Crystal	Symmetry	Case	Functional	Distance from the Ni atom to its nearest neighbour, Se (charge +2) [Å]	Distance from the Ni atom to its nearest neighbour, Se (charge +1) [Å]	Distance from the Ni atom to its nearest neighbour, Se (charge 0) [Å]	Distance from the Ni atom to its nearest neighbour, As (charge -2) [Å]
monoclinic As2Se3	P21/c	interstitial Ni	r2SCAN+rVV10	2.51	2.44	2.31	2.28